{"compound": "CuPt-ordered InAlP2", "space_group": "R3m", "system": "(11-20) surface, 8.0 Å film", "method": "PBE+D3(BJ)", "conduction band minimum below the vacuum level [eV]": 4.09}
{"compound": "rutile hafnium oxide", "system": "(100)-oriented surface, thickness t = 7.2 Å", "method": "LDA", "conduction band minimum below the vacuum level [eV]": 4.06, "measured": "HfO2 (phase not stated): electron affinity 2.7 eV"}
{"compound": "lead bromide", "space_group": "Cmce", "system": "2D slab, 1L", "method": "LAK", "conduction band minimum below the vacuum level [eV]": 3.98}
{"compound": "CuPt-ordered Ga₀.₅Al₀.₅As", "system": "(112̄0)-oriented surface, thickness t = 6.0 Å", "method": "PBEsol", "conduction band minimum below the vacuum level [eV]": 5.01}